DFT results

At the SevenNet-0+D3(BJ) (machine-learned potential) level, SrHfTaNbO8 (Cm) shows a K_0 of 72 GPa. According to PBE0@PBE, a neutral O vacancy in NaOH (Pbcm) (periodic cell with 24 atoms) has a computed maximum gap around the Fermi energy of 6.070 eV and a computed highest occupied to lowest unoccupied eigenvalue gap of 6.070 eV. At the PBE+D3(BJ) level, Hg at the In position (site 1 of 7) in In7As6Sb (R3m) (14.3% Hg-doped) (remark: doubtful) shows a net spin magnetisation per cell of 0.242 μB and a max. atomic spin moment m_s of 0.097 μB. According to PET-OMAD-S+D3(BJ) (machine-learned potential), ordered Hf0.5Ti0.5O2(010) surface (P2_12_12) (5.1 Å slab) has a surface formation energy of 1.54 J/m². At the GGA-PBE level, Bi at the Ge position (site 2 of 2) in ordered Hf0.5Zr0.5GeO4 (I-4) (substitution level 1/4) shows an energy of substitution of 3.47 eV. According to r²SCAN, Mg2CdC3N6 (C2/m) (remark: doubtful: it includes the strain energy of another functional's geometry) has an energy relative to the composition-weighted average of MgCN2 and CdCN2 in their R-3m forms of 5.636 meV atom⁻¹. According to GGA-PBE, MoCrAl(110) surface (I4mm) (8.8 Å slab) (remark: doubtful) has a surface formation energy of 2.14 J/m². According to PBE+D3(BJ), a free-standing 2D crystal of Sn3S2Se4 (C2/m) (1 ML) has a valence band maximum below the vacuum level of 5.98 eV. At the r²SCAN level, TaVN2(11-20) surface (P-6m2) (8.5 Å slab) (remark: doubtful: it includes the strain energy of another functional's geometry) shows a surface formation energy of 3.07 J/m². At the GGA-PBEsol level, GeSn4SiN8 (Pm) shows a Si–neighbour distance averaged over the 4 closest atoms of 1.790 Å and a Sn–neighbour distance averaged over the 4 closest atoms of 2.026 Å. According to GGA-PBE, Cd at the Al position (site 1 of 2) in ordered Ga0.5Al0.5N (P3m1) (substitution level 1/8) (remark: doubtful) has a net spin magnetisation per cell of 0.375 μB and a max. atomic spin moment m_s of 0.087 μB. At the mBJ level, W at the Nb position in YNbO4 (P2/c) (substitution level 1/4) shows a net spin magnetisation per cell of 1 μB and a max. atomic spin moment m_s of 0.805 μB. According to rev-vdW-DF2, a free-standing 2D crystal of ordered FeS0.5Se0.5 (P4mm) (2-layer) (remark: doubtful) has an average distance from each atom to its closest neighbor of 2.193 Å, a thickness d from the bottommost to the topmost atom of 7.848 Å and an average interlayer spacing of 5.235 Å. At the GGA-PBEsol level, N at the O position (site 2 of 2) in monoclinic Li2MnO3 (substitution level 1/18) shows a net spin magnetisation per cell of 1 μB and a max. atomic spin moment m_s of 2.325 μB. According to GGA-PBE, the (100) surface of Ga6P5As (C2) (11.8 Å film) has an electron affinity (EA) of 4.13 eV. At the AM05 level, a neutral In vacancy (site 2 of 2) in bixbyite In2O3 (Ia-3) (40-atom simulation cell, O-rich chemical potentials) (remark: doubtful: it includes the strain energy of another functional's geometry) shows a formation energy E_f of 5.08 eV. At the HSE06@PBE level, a free-standing 2D crystal of WSSe (R3m) (2-layer) (remark: doubtful) shows an electron affinity (EA) of 2.95 eV. According to GGA-PBEsol, FeCoNi(100) surface (I4mm) (4.9 Å slab) has an average distance from each atom to its closest neighbor of 2.342 Å, a geometric slab thickness excluding atomic radii of 3.522 Å and a closest atom–atom distance of 2.264 Å. At the PET-OMat-S (machine-learned potential) level, La substituting for Th in ThB6 (Pm-3m) (1 in 4) shows an energy of substitution of -0.51 eV. According to GGA-PBE, MgFeB4 (P6/mmm) has a formation energy of -0.11 eV per atom. According to rev-vdW-DF2, TaWSe4 (P-6m2) (under +0.5% of biaxial strain in the (0001) plane) has an a-axis length of 3.380 Å and a lattice parameter c of 12.91 Å. At the GGA-PBE level, KSb(010) surface (P2_1/c) (17.7 Å slab) shows an average distance from each atom to its closest neighbor of 3.214 Å, a geometric slab thickness excluding atomic radii of 16.37 Å and a closest atom–atom distance of 2.771 Å. At the GGA-PBE level, Al3PAs2 (I-4m2) shows a softest optical mode frequency at q = 0 (negative if unstable) of 92.47 cm-1, an average electronic part of the relative permittivity of 9.064 and a directionally averaged long-wavelength refractive index of 3.011. According to r²SCAN+D3(BJ), Al at the Ge position (site 2 of 2) in a sheet of GeAsSe (substitution level 1/8) (remark: doubtful: it includes the strain energy of another functional's geometry) has an energy of substitution of -0.01 eV. According to PBE+D3(BJ), a free-standing 2D crystal of In5GaTe2Se4 (Cm) (1 ML) has a harmonic mean of the directional hole effective masses of 0.244 m0. According to DFT-LDA, a neutral Zn vacancy (site 1 of 3) in ordered Mg0.25Zn0.75O (P3m1) (relative to the pure elements, supercell of 32 atoms) (remark: doubtful: it includes the strain energy of another functional's geometry) has a formation energy E_f of 6.41 eV. According to MACE-MPA-0 (machine-learned potential), ScGaO3 (R32) has an elastic modulus C44 of 68.35 GPa, a frequency of the highest optical mode at Γ in the computed cell of 628.1 cm-1, a Voigt-Reuss-Hill Poisson ratio ν_VRH of 0.311, a longitudinal acoustic velocity (polycrystalline average) of 7.536 km s⁻¹, a transverse wave speed c_T in a polycrystalline solid of 3.943 km s⁻¹ and a Debye temperature from elastic constants of 590.6 K. According to PBEsol+D3(BJ), In2S2Se(100) surface (C2) (4.9 Å slab) (remark: doubtful: it includes the strain energy of another functional's geometry) has a surface formation energy of 0.61 J/m². According to r²SCAN+rVV10, a sheet of Ge2Se3S has a valence band maximum below the vacuum level of 6.04 eV. At the GGA-PBE level, the (100) surface of LaTiSi2 (Pmn21) (9.3 Å film) shows a work function Φ of 2.88 eV. According to GGA-PBE, V substituting for Nb in a sheet of NbWS4 (1 in 6) has a work function Φ of 5.92 eV. According to PBE+D3(BJ), a free-standing 2D crystal of LuLaTe6 (Amm2) (1 ML) (remark: doubtful) has a cleaving energy of 0.57 J/m².